{"compound": "zinc-blende copper(I) chloride", "space_group": "No. 216", "method": "GGA-PBEsol", "Voigt-Reuss-Hill Poisson ratio ν_VRH": 0.423, "polycrystalline longitudinal elastic wave velocity v_l [km/s]": 4.171, "S-wave velocity of the polycrystalline material [km/s]": 1.527, "Debye temperature derived from elastic moduli [K]": 194.3, "experiment": "Poisson's ratio = 0.396 (zincblende, Hill average from single-crystal stiffnesses, ultrasonic pulse), longitudinal speed of sound = 3.512 km/s (zincblende, Hill average from single-crystal stiffnesses, ultrasonic pulse), transverse speed of sound = 1.456 km/s (zincblende, Hill average from single-crystal stiffnesses, ultrasonic pulse), Debye temperature = 240 K (sphalerite, 300 K)"}
{"compound": "cubic Ti3Mo5", "space_group": "No. 229", "system": "same cell size and shape as V3Mo5", "method": "r²SCAN", "Voigt-Reuss-Hill Poisson ratio ν_VRH": 0.450, "polycrystalline longitudinal elastic wave velocity v_l [km/s]": 5.763, "S-wave velocity of the polycrystalline material [km/s]": 1.734, "Debye temperature derived from elastic moduli [K]": 240.1}